HSE06 (on a learned potential's structures, which DFT didn't relax again where its forces were small, with any size correction from that potential's own relaxations, and in HSE06's lattice) predicts that ZnIn2SnO6 (Ibca) (ion: O, by: vacancy, directions: 3) (remark: here with no correction for the supercell's size) has a migration barrier for O by vacancies in all three directions, by HSE06 of 1.15 eV.
a search for hops corrected in HSE06 (with a learned potential, which alone relaxed some or all structures) predicts that LaTmO3 (#62) (remark: here with no correction for the supercell's size) has a migration barrier for O by vacancies in all three directions, by HSE06 of 0.49 eV.
HSE06 (on a learned potential's structures, which DFT didn't relax again where its forces were small, with any size correction from that potential's own relaxations, and in HSE06's lattice) gives Al2SeO6 (P42/mnm) (ion: O, by: vacancy, directions: 3) (remark: here with no correction for the supercell's size) a migration barrier for O by vacancies in all three directions, by HSE06 of 2.96 eV.
a search for hops corrected in HSE06 (with a learned potential, which alone relaxed some or all structures) gives quadruple perovskite SrCu3Sn4O12 (remark: here with no correction for the supercell's size) a migration barrier for O by vacancies in all three directions, by HSE06 of 0.93 eV.
HSE06 (on a learned potential's structures, which DFT didn't relax again where its forces were small, with any size correction from that potential's own relaxations, and in HSE06's lattice) gives orthorhombic perovskite lanthanum scandate a migration barrier for O by vacancies in all three directions, by HSE06 of 0.57 eV.
HSE06 (on a learned potential's structures, which DFT didn't relax again where its forces were small, with any size correction from that potential's own relaxations, and in HSE06's lattice) predicts that Sr2MnSbO6 (I4/m) (remark: here with no correction for the supercell's size) has a migration barrier for O by vacancies in all three directions, by HSE06 of 1.16 eV.
a search for hops corrected in HSE06 (with a learned potential, which alone relaxed some or all structures) gives Ca2Hf7O16 (R-3) a migration barrier for O by vacancies in all three directions, by HSE06 of 2.06 eV.
HSE06 (on a learned potential's structures, which DFT didn't relax again where its forces were small, with any size correction from that potential's own relaxations, and in HSE06's lattice) predicts that Lu2MnTiO6 (#14) (remark: here with no correction for the supercell's size) has a migration barrier for O by vacancies in all three directions, by HSE06 of 1.05 eV.